| Formula | Symmetry | Functional | Remark | Result |
|---|---|---|---|---|
| MnFe2Ni3 | P2/m | PBE | - | magnetic moment 1.75 μB/atom |
| Co2NbOsO7 | Cc | PBE+U | - | V/N 13.2 A^3/atom |
| Pb8SSe7 | Amm2 | GFN1-xTB (tight binding) | without LO-TO splitting | maximum zone-center phonon frequency (no LO-TO splitting) 224 cm⁻¹ |
| Cs2RbAgF6 | Fm-3m | r2SCAN | - | V/N 20.7 A^3/atom |